According to r2SCAN ΔSCF on r2SCAN+rVV10 geometries, a surface Zr atom (bonded to 6 O; 1.8 Å below the adsorbate-free surface's top heavy atom) beside intact adsorbed GaEt3 on hydroxyl-covered monoclinic ZrO<sub>2</sub>(-111) with a bridging OH density of 4.5 × 10¹⁴ cm⁻² (coverage 0.75 per nm²) (remark: its lab check passed, but had no case like this; a bond of the surface opens; less sure for a transition metal in a compound) has a Zr 3d5/2 core-level shift with respect to the substrate line of 0.02 eV, a Zr 3d5/2 BE shift from the substrate line (initial-state part only) of 0.05 eV and a final-state (screening) contribution to the Zr 3d5/2 binding energy shift from the substrate line of -0.03 eV.